First-principles data

Q: What does r2SCAN+rVV10 give for the reaction CH3(g) + H* → CH4(g) (abstraction by a radical) at a surface N atom on InN (000-1) face covered with adsorbed hydrogen (θ_H = 0.75 ML, cell area 1.30 nm²)?
A: The Bader charge of the reacting N atom at the transition state is -1.28 e, the Bader charge of the reacting H atom at the transition state is 0.26 e and the Bader charge of the reacting C atom at the transition state is -0.13 e.

Task: estimate the r2SCAN+rVV10 result for the reaction O-Si(SiCl3)Cl2* + NH3 → O-SiCl2(NH2)* + SiHCl3 (co-reactant's ligand exchange; following O-H* + Si2Cl6 → O-Si(SiCl3)Cl2* + HCl; the grafted Si is bonded to one O of the surface; SiCl3 = trichlorosilyl) on (101) face of α-cristobalite (SiO2) bearing 4.9 single silanols (≡Si–OH) per square nanometre (computational cell spanning 1.63 nm^2) (remark: charges from the smooth valence density).
Answer: Bader charge on the reacting N atom in the transition state -1.58 e and Bader charge on the reacting H atom in the transition state 0.55 e